First-principles data

When SnVO4 (space group Cmmm) is calculated with HSE06 with independent particles, the Abbe number from the HSE06 band structure is 13.9, the HSE06 high-frequency dielectric constant in the independent-particle approximation is 4.82 and the α at 193 nm based on the HSE06 electronic structure is 61.02 per μm.
When Ag<sub>2</sub>BeGeTe<sub>4</sub> (space group I-4) is calculated with Boltzmann equation in r2SCAN+rVV10, the off-diagonal share of the lattice thermal conductivity at 300 K from r2SCAN Boltzmann transport is 5.13 %, the κ<sub>L</sub> anisotropy (max/min) at 300 K from the r²SCAN phonon BTE is 1.21, the κ<sub>lat</sub> along the lowest-conductivity axis (T = 300 K, BTE, r²SCAN) is 1.41 W/m-K, the average frequency-normalised phonon broadening at 300 K from r2SCAN including dispersion interactions is 2.8 % and the isotropic average of the lattice thermal conductivity tensor at 300 K (Boltzmann transport, r2SCAN meta-GGA) is 1.61 W/m-K.
We ran r2SCAN+rVV10 on BaZnBi<sub>2</sub> (space group I4/mmm) and found that its G is 23 GPa and its Young's modulus is 57 GPa.
When Ag<sub>2</sub>CdSiTe<sub>4</sub> (space group I-42m) is calculated with strained cells' stresses (r2SCAN), the longitudinal modulus M passed to AMSET is 64 GPa.